Simulation summary

Within r2SCAN meta-GGA, a near-interface oxygen vacancy in the Al2O3/In-terminated InAs(001) stack (1.1 Å into the amorphous Al2O3 from interface 2, the lower cation-terminated (001) face of InAs against Al2O3, at a site bonded to 2 Al + 1 In, Fermi level at the VBM of InAs, against O2 molecules) (remark: one site in one model; not converged with the cell's size; not checked against measurements) is found to have a ΔEf, charge state +1 of 4.53 eV.
Within PBE0-D3(BJ)//ωB97X-D3(BJ), the protolysis reaction Al(CH3)3(g) + (CH3)2NNH2(g) → Al(CH3N(CH3)NH)(CH3)2(g) + CH4(g) is found to have a 298 K reaction enthalpy of -103.6 kJ mol⁻¹.
Within LDA on r2SCAN+rVV10 geometries, an orthorhombic (Pca2_1) HfO2(001) ferroelectric capacitor with Ti-terminated TiN(111) electrodes at zero bias (10 cation monolayers, rocksalt TiN epitaxially strained to the ferroelectric, atomically sharp interfaces, monodomain, P referenced to the Fm-3m fluorite phase) (remark: the same calculation in HSE06 missed its lab check) is found to have an electron barrier Φe at the interface with negative bound polarization charge of 0.93 eV, an n-type SBH (polarization into the interface) of 1.02 eV, an EF − EV at the interface that the polarisation points away from of 3.37 eV and a p-type Schottky barrier with polarisation pointing towards the interface of 3.28 eV.
Within transition-state theory on r2SCAN+rVV10, an isolated Sb adatom at a close-packed step edge of Pt(100) (remark: this method missed its lab check on barriers; the program warned about an electronic state) is found to have a hopping rate per path along the step edge, at its foot, at 25 °C of 22 s⁻¹, a hopping rate per path along the step edge, at its foot, at 100 °C of 3800 s⁻¹, a hopping rate per path along the step edge, at its foot, at 250 °C of 1.4e+06 s⁻¹ and a hopping rate per path along the step edge, at its foot, at 400 °C of 3.5e+07 s⁻¹.
γ-InSe (R3m) with 2 % of the In atoms substituted by Sn, i.e. 3.4×10²⁰ Sn per cm³ (bulk layered crystal, periodic array of neutral dopants, site beside 3 Se and 1 In (in its layer's upper half, along z), at the undoped r2SCAN+rVV10 lattice, site symmetry m) was studied in r2SCAN+rVV10 (remark: not checked against measurements; another form is close in energy, and other methods may prefer it), where its average bond length around Sn equals 2.764 Å, its shortest nearest-neighbour bond length at the tin atom equals 2.676 Å, its longest bond distance from Sn to its first coordination shell equals 2.960 Å, its Sn off-center displacement equals 0.24 Å, its total moment μ_tot per dopant equals 0.99 μ_B and its average nearest-neighbor distance of the replaced atom in the undoped crystal equals 2.680 Å.
the Cl-loss channel forming TiCl3(OH2)⁻ in DEA to gaseous TiCl4(OH2) was studied in CCSD(T)//ωB97X-D3(BJ) (remark: not checked against measurements; a large triples correction), where its thermochemical threshold at 0 K equals 1.74 eV.
Within r2SCAN meta-GGA, an In atom (neighbours O at 2.08, 2.09, 2.13, 2.21, 2.21 and 2.64 Å; nearest metal Ga at 3.25 Å; 2.59 Å from the defect) at interstitial H (charge +1; as a hydroxyl; nearest metals Ga at 2.2 Å, In at 2.6 Å, In at 2.6 Å, In at 2.7 Å and In at 2.7 Å) in non-crystalline In-Ga oxide of metal composition In:Ga = 3:1 (remark: such values missed their lab check, which had only other elements; a learned potential made the glass) is found to have a quadrupole coupling constant C_Q of ¹¹⁵In of -135 MHz and an electric-field-gradient (EFG) asymmetry η of 0.53.
Substitutional Ta on the Mg site in orthorhombic Mg1 O2 Zn1 in No. 26 (atomically ordered alloy) was studied in DD-RSH-CAM, where its no-phonon line energy for hole trapping by the defect in charge state +2 equals 4.33 eV, its lattice reorganization energy λ (h⁺ capture, initial q = +2) equals 1.43 eV, its mean phonon energy of the q → q + 1 hole-capture transition with q = +2 equals 78 meV, its lower bound on the HR factor for hole capture at charge +2 equals 18.2, its classical hole capture barrier (q = +2) equals 1.47 eV and its photoluminescence peak energy for radiative recombination of a valence-band hole with the defect in charge state +2 equals 2.90 eV.
The band of the bend of OH bonded to two Al (the 3rd highest in wavenumber of 3 such; one mode per cell) at the reacting site after the step O-H* + O-Hf(OH)3* → (O)2Hf(OH)2* + H2O (earlier: HfCl4 binds at O-H and loses Cl as HCl, then H2O replaces the grafted group's Cl with OH, releasing HCl (three times)) on α-Al2O3(0001) (hydroxylated, bridging OH: 15.3 nm⁻²) (cell area 1.4 nm²) was studied in DFT (PBEsol) (remark: not checked against measurements; the product may have lower forms; less sure, as it couples to atoms that were held), where its IR band intensity per simulation cell (electric field along the surface normal) equals 6.0 km/mol.
Within DFT (PBEsol), B occupying an interfacial Si site in the coincidence-matched Si-terminated NiSi2(111)/Ta-terminated WC-type TaN(0001) heterostructure (areal solute density 1/0.88 nm⁻², commensurate 7:12 surface cells, θ = 10.9°, ε(TaN) = -1%, -1%) (remark: the same calculation in r2SCAN missed its lab check; an idealized interface, with no sites tried inside the TaN; the conductor would break within itself first) is found to have a Rice-Wang ΔW_sep per solute, solute retained on the cleaved NiSi2 surface (< 0 embrittling) of 0.73 eV.
Within HISS, substitutional N on the O site in anatase titania in No. 141 (total magnetization (μB): 2 for q = +3, 1 for q = +2, metastable minimum for q = +3) (remark: one charge is never the lowest (negative U); this method missed its lab check) is found to have an E(3+/2+) - E_VBM of 1.86 eV and an E_CBM - E(3+/2+) of 2.61 eV.
The recoil ejection of Al from the surface of aluminum (111) (clean starting surface, added hydrogen coverage 29.0 nm⁻²) (kick along the outward normal to the Al atom, which has 6 Al-H and 1 Al-Al bonds to the surface and lies 1.93 Å below the highest atom, 0.83 nm² cell at 0 K) was studied in RPBE on r2SCAN geometries (remark: the same calculation in r2SCAN missed its lab check on differences between elements' cohesive energies), where its neutral Al removal energy at frozen geometry equals 6.53 eV.